crystal & case & method & remark & transition-state energy relative to the gas-phase reactant [eV] \\
\hline
the reaction HCOOH* → COOH* + H* on Mo(110) precovered with 1.7 C6H6 per nm² & 1.75 nm² cell & RPBE//rev-vdW-DF2 & the barrier may be too high, as the path starts above the reactants' lowest state; any barrier to entering the layer is left out & -0.36 \\
reaction Ru(CH2CHCHCH2)(PhEt)* → Ru(CH2CHCHCH2)* + PhEt* on Ru(0001) precovered with 0.6 PhEt per nm² & 1.59 nm² cell, PhEt: ethylbenzene & r²SCAN+rVV10//rev-vdW-DF2 & the same calculation in rev-vdW-DF2 missed its lab check on clean surfaces' barriers; the top lies below the separated reactants or products & -3.60 \\
the reaction HCHO* → HCO* + H* on Rh(111) precovered with 1.3 hfac per nm² & 1.57 nm² cell, hfac: hexafluoroacetylacetonate & RPBE//rev-vdW-DF2 & any barrier to entering the layer is left out & -0.19 \\
HCOOH* → CHOH* + O* on acac-precovered Ir(111) (3.1 acac/nm²) & 1.61 nm² cell, acac: acetylacetonate & optB88-vdW//rev-vdW-DF2 & the same calculation in rev-vdW-DF2 missed its lab check on clean surfaces' barriers; the layer has a lower arrangement that the search missed; counts from the reactant's rearranged layer; the top may be too high, as its layer is in a higher form than the reactant's; the search may have missed a lower arrangement of the layer & 1.11 \\